According to DFT-r2SCAN, Mn2Pd2Au5 (space group #9) has a Mn 3d contribution to N(EF) in states per eV per Mn atom of 0.17, a Pd 4d contribution to N(EF) in states per eV per Pd atom of 0.17 and an Au 5d contribution to N(EF) in states per eV per Au atom of 0.059.
At the r²SCAN+rVV10 level, Ag2BiSbTe4 (space group I-4m2) shows an Ag 4d contribution to N(EF) in states per eV per Ag atom of 0.054, a Bi 6s contribution to N(EF) in states per eV per Bi atom of 0.025, a Bi 6p contribution to N(EF) in states per eV per Bi atom of 0.26, a Sb 5s contribution to N(EF) in states per eV per Sb atom of 0.030, a Sb 5p contribution to N(EF) in states per eV per Sb atom of 0.45 and a Te 5s contribution to N(EF) in states per eV per Te atom of 0.017.
According to DFT-r2SCAN, Hf2CuSi2 (space group #12) has a Hf 5d contribution to N(EF) in states per eV per Hf atom of 0.63, a Cu 3d contribution to N(EF) in states per eV per Cu atom of 0.10 and a Si 3p contribution to N(EF) in states per eV per Si atom of 0.13.
According to DFT-r2SCAN, Li3Cu4F12 (space group #204) has a Cu 3d contribution to N(EF) in states per eV per Cu atom of 0.93 and a F 2p contribution to N(EF) in states per eV per F atom of 0.081.
At the DFT-r2SCAN level, La4RhInGe4 (space group #12) shows a La 5d contribution to N(EF) in states per eV per La atom of 0.64, a La 4f contribution to N(EF) in states per eV per La atom of 0.075, a Rh 4d contribution to N(EF) in states per eV per Rh atom of 0.66, an In 5s contribution to N(EF) in states per eV per In atom of 0.15, an In 5p contribution to N(EF) in states per eV per In atom of 0.21 and a Ge 4s contribution to N(EF) in states per eV per Ge atom of 0.029.
At the DFT-r2SCAN level, TiAgAl (space group #63) shows a Ti 3d contribution to N(EF) in states per eV per Ti atom of 0.81, an Ag 4d contribution to N(EF) in states per eV per Ag atom of 0.041 and an Al 3p contribution to N(EF) in states per eV per Al atom of 0.17.
According to DFT-r2SCAN, Mg3IrZn2 (space group #10) has an Ir 5d contribution to N(EF) in states per eV per Ir atom of 0.37 and a Zn 3d contribution to N(EF) in states per eV per Zn atom of 0.004.
At the DFT-r2SCAN level, Y2Cu3Al9 (space group #15) shows an Y 4d contribution to N(EF) in states per eV per Y atom of 0.66, a Cu 3d contribution to N(EF) in states per eV per Cu atom of 0.11 and an Al 3p contribution to N(EF) in states per eV per Al atom of 0.22.